First-principles data

an optimally tuned hybrid (PBE-based) run on AgCd2InS4 [Pmn21] finished: optimally tuned short-range exact-exchange fraction = 27.7 %, spread of the Wannier function used for tuning = 2.68 Å²
an optimally tuned hybrid (PBE-based) run on orthorhombic Li₂Ba₄Cd₃As₆ [Cmcm] finished: optimally tuned short-range exact-exchange fraction = 27.8 %, spread of the Wannier function used for tuning = 4.06 Å²
an optimally tuned hybrid (PBE-based) run on monoclinic sodium zinc orthosilicate (Na₂ZnSiO₄) [Pc] finished: optimally tuned short-range exact-exchange fraction = 34.8 %, spread of the Wannier function used for tuning = 0.88 Å²
an optimally tuned hybrid (PBE-based) run on tetragonal BaGe₂P₂ [P4₂mc] finished: optimally tuned short-range exact-exchange fraction = 18.0 %, spread of the Wannier function used for tuning = 4.13 Å²